Calculated properties

Task: estimate the r2SCAN result for the CaBi₄O₉ (1 1 1) surface (P2/c, #13).
Answer: surface energy σ 0.50 J m-2

Task: estimate the r2SCAN+rVV10 result for K₂InBi₂ (C2/m, #12).
Answer: G-modulus 10 GPa and Young's modulus 26 GPa